| Formula | System | Method | Transition level above valence band (+1/0) [eV] |
|---|---|---|---|
| GaN (gallium mononitride) | Fe_Ga–Si_Ga | r2SCAN | 1.95 |